First-principles data

Within DFT-HSE06, a neutral Y-on-La antisite in La2Y2O in P4/mmm (30-atom cell) is found to have a density of states within about 0.4 eV of the Fermi energy of 0.792 states/eV per atom.
A Ca atom occupying a Sr lattice site in tetragonal strontium iron boride SrFeB in P4/nmm (1 in 8) was studied in DFT-PBEsol, where its density of states within about 0.4 eV of the Fermi energy equals 0.794 states/eV per atom, its spin polarisation near the Fermi level equals -29.33 %, its total spin moment per cell equals 6.591 μB and its maximum local spin moment equals 0.740 μB.
An In atom occupying an Al lattice site in trigonal cobalt aluminum silicide Co$_2$Al$_2$Si in P$\bar{3}$m1 (1 in 12) was studied in DFT-r2SCAN, where its density of states within about 0.4 eV of the Fermi energy equals 0.570 states/eV per atom.
tetragonal V$_2$MoAl intermetallic in P4$_2$/mmc was studied in HSE12s, where its density of states within about 0.4 eV of the Fermi energy equals 0.729 states/eV per atom.
Within DFT-PBEsol, a Mo atom occupying a Fe lattice site in tetragonal diiron boride in I4/mcm (1 in 16) is found to have a density of states within about 0.4 eV of the Fermi energy of 0.883 states/eV per atom, a spin polarisation near the Fermi level of -4.99 %, a total spin moment per cell of 22.36 μB and a maximum local spin moment of 1.888 μB.
Within DFT-r2SCAN, Zr2PtSi2 in C2/m is found to have a density of states within about 0.4 eV of the Fermi energy of 0.508 states/eV per atom.
Ti2Ni-type Hf$_2$Rh was studied in vdW-DF3-opt2, where its density of states within about 0.4 eV of the Fermi energy equals 0.926 states/eV per atom.
Within DFT-r2SCAN, a Ta atom occupying a Zr lattice site in tetragonal zirconium tungsten germanide Zr$_2$WGe$_2$ in P4/mbm (1 in 12) is found to have a density of states within about 0.4 eV of the Fermi energy of 0.343 states/eV per atom.
A Ga atom occupying an Al lattice site (14-fold site) in cubic FeAl$_2$ intermetallic in Fd$\bar{3}$m (1 in 16) was studied in BLYP, where its density of states within about 0.4 eV of the Fermi energy equals 0.632 states/eV per atom, its total spin moment per cell equals 0.001 μB and its maximum local spin moment equals 0.009 μB.
BaSrPtZn in R3m was studied in DFT-r2SCAN, where its density of states within about 0.4 eV of the Fermi energy equals 0.699 states/eV per atom.
rhombohedral iridium sulfide Ir$_3$S$_8$ in R$\bar{3}$ was studied in DFT (LDA), where its density of states within about 0.4 eV of the Fermi energy equals 0.268 states/eV per atom.
Within WC, a neutral Sn-on-Cu antisite (site 3 of 3) in NiAu4Cu3Sn4 in Pmmm (24-atom cell) is found to have a density of states within about 0.4 eV of the Fermi energy of 0.385 states/eV per atom.